Crystal, Space group, System, Method, Remark, Result
a Ge dangling bond (backed by three O) near the interface of GeO2 on Ge(001), -, "3.7 Å into the amorphous GeO2 from interface 2, total charge 0, reaction: Ge• + HF → Ge-F + H", HSE, one path at one site in one model; not checked against measurements, reaction energy (final less initial state) 1.23 eV
Pd2Al3, P-3m1, "freestanding 0.49-nm-diameter nanowire oriented along the [2-1-10] direction, periodic Al3Pd2 cell of 5 atoms, current parallel to the wire, at 300 K", r²SCAN, not checked against measurements; partly reconstructed from the ideal cut, ballistic conductance (Fermi level shifted by -0.2 eV) 2.94 G₀; ballistic conductance (Fermi level shifted by -0.1 eV) 3.00 G₀; ballistic conductance (Fermi level shifted by +0.1 eV) 3.00 G₀; ballistic conductance (Fermi level shifted by +0.2 eV) 2.92 G₀
α-cristobalite SiO2(101) with 4.9 single silanols per nm², -, "reaction O-Ta(NtBu)(NMe2)2* + H2O → O-Ta(NtBu)(NMe2)(OH)* + HNMe2 (co-reactant's ligand exchange; following O-H* + Ta(NtBu)(NMe2)3 → O-Ta(NtBu)(NMe2)2* + HNMe2; the grafted Ta is bonded to one O of the surface), 1.63 nm² cell", HSE06-D3(BJ)//r2SCAN+rVV10, not checked against measurements, "adsorption energy before reaction (negative if bound) -0.61 eV; reaction energy (from the separated reactants to the separated products) -0.20 eV; reaction energy (from the separated reactants to the separated products, at the best site found) -0.35 eV; reaction energy (from the separated reactants to the adsorbed products, before desorption) -0.70 eV; desorption energy of the gaseous product 0.50 eV"
defect complex of an oxygen vacancy and an added nitrogen atom near the a-Al2O3/a-InGaZnO4 heterointerface, -, 2.0 Å from interface 2 on the amorphous Al2O3 side, TASK, one site in one model; a metastable level in HSE06; the glass itself may hold the carrier; the same calculation in HSE06 missed its lab check, transition level above valence band of amorphous InGaZnO4 (+2/+1) 0.39 eV
hydrogen-terminated germanium (111) with one Ge-H bond per top-layer atom, -, "etch step (*Ge)GeHF2 + HF(g) → *GeH + GeHF3(g) (HF breaking the last Ge-Ge back bond), 1.25 nm² slab model", HSE06-D3(BJ)//r2SCAN+rVV10 with a ωB97M-V cluster correction, r2SCAN+rVV10 missed its lab check on barriers, activation barrier (from the adsorbed state) 2.08 eV; transition-state energy (relative to the separated reactants) 1.74 eV; reverse barrier (from the adsorbed products) 1.87 eV
In2O3 in the amorphous phase, -, "In atom (bonded to 4 O; 3.09 Å from the defect) at interstitial H (charge +1; as a hydroxyl; nearest metals In at 2.6 Å, In at 2.7 Å, In at 3.1 Å, In at 3.3 Å and In at 3.4 Å)", HSE06 on r2SCAN geometries, "such values missed their lab check, which had only other elements; a learned potential made the glass; includes a lasting rearrangement of the glass", quadrupole coupling C_Q of ¹¹⁵In 267 MHz
InAl3P4, P-43m, "K-for-In substitution (KIn), chemically ordered alloy, elemental reservoirs (Δμi = 0 for all species)", HSE, not checked against measurements, formation energy with Fermi level in mid gap 3.86 eV; most stable charge with Fermi level in mid gap -1 e; formation energy with Fermi level at valence band top (charge +3) 3.07 eV; formation energy with Fermi level at valence band top (charge +1) 3.50 eV; formation energy with Fermi level at valence band top (charge 0) 4.07 eV; formation energy with Fermi level at valence band top (charge -1) 5.06 eV
am-HfO2 with a surface F concentration of 6.7 at./nm², -, "surface Hf atom (bonded to 7 O, and to F of the adsorbate; 3.8 Å below the adsorbate-free surface's top heavy atom) beside intact adsorbed BF3, surface coverage 0.84 nm⁻²", r2SCAN ΔSCF on r2SCAN+rVV10 geometries, "its lab check passed, but had no case like this; one small patch, and a learned potential made the glass; the surface is metastable, as it has a lower form; its calibration, in a metal, may not carry over; less sure for a transition metal in a compound", "core-level Hf 4f7/2 binding energy (from the vacuum level of the adsorbate-free surface, calibrated to one measured line) 22.58 eV"